Simulation summary

## 3rd TS for Si-N cleavage with OH⁻(aq) as the etching species and the SiF3-N(CH3)2 cluster standing in for SiCN, 3 further explicit waters, etchant at 1 mol/L, associative path; at this point: 2 H transfers
ωB97M-V/SMD//B3LYP-D4 results
Si-N Wiberg bond order (bond to the leaving group): 0.43
intrinsic atomic orbital charge on the central Si: 1.98 e
intrinsic atomic orbital charge on the leaving N: -0.49 e

## Si3H8 adsorbed on Si-terminated MnP-type RhSi(011) (axes b < a < c) precovered with 7.6 Cl per nm², 1.58 nm² cell
rev-vdW-DF2 results
remark: this method missed its lab check on clean surfaces; an adsorbed state may be short-lived; it may split as it lands; it binds differently on the clean surface
change in adsorption energy from the clean surface (positive if weaker): 0.74 eV

## bixbyite diindium trioxide, Ru incorporated on the In sublattice, charge +1, spin 1, on the In site with 6 O at a mean 2.18 Å, about Ci symmetry, nucleus: In with 6 O at 2.12 to 2.29 Å, 3.34 Å from the atom with the most spin, mean of 2 alike
PBEsol on HSE06 geometries results
remark: the sign means little, as η is near 1
quadrupole coupling eQVzz/h of ¹¹⁵In: -128 MHz

## Si-Cl scission by OH⁻ (aq., Si(SiH3)3-Cl cluster for post-halogen-etch Si), +1 explicit H2O, [etchant] = 1 M, direct attack, no adduct formed
PBE0-D3(BJ)/SMD//B3LYP-D4 results
remark: this method missed its lab check; with so few waters the separated reactants lie too high, so the etchant seems too reactive
Gibbs energy of the reactant complex relative to the separated reactants (25 °C): 32.4 kJ/mol
Gibbs energy of the product complex relative to the separated reactants (25 °C): -100.0 kJ/mol